{"formula": "In6AlP6Sb", "sg": "R3m, rhombohedral", "case": "neutral V(In) defect (site 3 of 6), supercell of 42 atoms", "xc": "mBEEF", "remark": "doubtful: the moment doesn't fit the electron count, so bands are partly filled on this k-mesh", "total magnetic moment per cell [μ_B]": 0.556, "maximum local spin moment [μ_B]": 0.064}
{"formula": "α-PbO2-type SnO2", "sg": "Pbcn", "case": "Ca substituting for Sn, 1 in 8", "xc": "AM05", "total magnetic moment per cell [μ_B]": 2, "maximum local spin moment [μ_B]": 0.365}